Simulation summary

## Bi3 Se1 Te4 Y8 (R-3m)
r2SCAN+rVV10 results
Y 4d PDOS at EF (states/eV/Y atom): 0.59
Bi 6s PDOS at EF (states/eV/Bi atom): 0.004
Bi 6p PDOS at EF (states/eV/Bi atom): 0.086
Te 5s PDOS at EF (states/eV/Te atom): 0.005
Te 5p PDOS at EF (states/eV/Te atom): 0.062
Se 4p PDOS at EF (states/eV/Se atom): 0.030

## Ir1 La1 P2 Pt1 (P4/nmm)
DFT (r2SCAN) results
La 5d PDOS at EF (states/eV/La atom): 0.34
La 4f PDOS at EF (states/eV/La atom): 0.088
Ir 5d PDOS at EF (states/eV/Ir atom): 0.24
Pt 5d PDOS at EF (states/eV/Pt atom): 0.41
P 3p PDOS at EF (states/eV/P atom): 0.25

## NiAs-type IrSn (P63/mmc)
DFT (r2SCAN) results
Ir 5d PDOS at EF (states/eV/Ir atom): 0.40
Sn 5s PDOS at EF (states/eV/Sn atom): 0.052
Sn 5p PDOS at EF (states/eV/Sn atom): 0.23

## Zr2CoCuSn2 (P3m1)
DFT (r2SCAN) results
Zr 4d PDOS at EF (states/eV/Zr atom): 0.11
Co 3d PDOS at EF (states/eV/Co atom): 0.15
Cu 3d PDOS at EF (states/eV/Cu atom): 0.013
Sn 5s PDOS at EF (states/eV/Sn atom): 0.001
Sn 5p PDOS at EF (states/eV/Sn atom): 0.024

## Ni2 Pd5 (C2/c)
DFT (r2SCAN) results
Ni 3d PDOS at EF (states/eV/Ni atom): 0.90
Pd 4d PDOS at EF (states/eV/Pd atom): 0.68

## Fe2 Se2 Y5 (Cmcm)
DFT (r2SCAN) results
Y 4d PDOS at EF (states/eV/Y atom): 0.60
Fe 3d PDOS at EF (states/eV/Fe atom): 0.66
Se 4p PDOS at EF (states/eV/Se atom): 0.060

## Mn1 Nb2 Ti1 (I4/mmm)
DFT (r2SCAN) results
Ti 3d PDOS at EF (states/eV/Ti atom): 0.66
Nb 4d PDOS at EF (states/eV/Nb atom): 0.72
Mn 3d PDOS at EF (states/eV/Mn atom): 0.48

## As23 Cu44 Sr7 (Fm-3m)
DFT (r2SCAN) results
Sr 4d PDOS at EF (states/eV/Sr atom): 0.14
Cu 3d PDOS at EF (states/eV/Cu atom): 0.18
As 4s PDOS at EF (states/eV/As atom): 0.019
As 4p PDOS at EF (states/eV/As atom): 0.59

## Al1 I6 O18 Rb2 (R-3)
DFT (r2SCAN) results
Al 3p PDOS at EF (states/eV/Al atom): 0.011
I 5p PDOS at EF (states/eV/I atom): 0.087
O 2p PDOS at EF (states/eV/O atom): 0.37

## Ti3Bi (Cmcm)
DFT (r2SCAN) results
Ti 3d PDOS at EF (states/eV/Ti atom): 1.06
Bi 6s PDOS at EF (states/eV/Bi atom): 0.009
Bi 6p PDOS at EF (states/eV/Bi atom): 0.11

## B3 Mo5 (I4/mcm)
DFT (r2SCAN) results
Mo 4d PDOS at EF (states/eV/Mo atom): 0.67
B 2p PDOS at EF (states/eV/B atom): 0.11

## Ga1 Pd4 Si1 (Pnma)
DFT (r2SCAN) results
Pd 4d PDOS at EF (states/eV/Pd atom): 0.19
Ga 4s PDOS at EF (states/eV/Ga atom): 0.081
Ga 4p PDOS at EF (states/eV/Ga atom): 0.34
Si 3p PDOS at EF (states/eV/Si atom): 0.37

## Cu1 Ni1 Rh1 Ti1 (Pmmm)
DFT (r2SCAN) results
Ti 3d PDOS at EF (states/eV/Ti atom): 0.43
Ni 3d PDOS at EF (states/eV/Ni atom): 0.10
Rh 4d PDOS at EF (states/eV/Rh atom): 0.059
Cu 3d PDOS at EF (states/eV/Cu atom): 0.059

## B1 Ba2 Pt6 Sb1 (R-3m)
DFT (r2SCAN) results
Ba 5d PDOS at EF (states/eV/Ba atom): 0.27
Pt 5d PDOS at EF (states/eV/Pt atom): 0.40
B 2p PDOS at EF (states/eV/B atom): 0.18
Sb 5s PDOS at EF (states/eV/Sb atom): 0.019
Sb 5p PDOS at EF (states/eV/Sb atom): 0.43

## C1 Ta1 Ti1 (P3m1)
DFT (r2SCAN) results
Ti 3d PDOS at EF (states/eV/Ti atom): 0.96
Ta 5d PDOS at EF (states/eV/Ta atom): 0.69
C 2p PDOS at EF (states/eV/C atom): 0.10

## Ir6 Mn1 W5 (Immm)
DFT (r2SCAN) results
W 5d PDOS at EF (states/eV/W atom): 0.48
Mn 3d PDOS at EF (states/eV/Mn atom): 0.49
Ir 5d PDOS at EF (states/eV/Ir atom): 0.28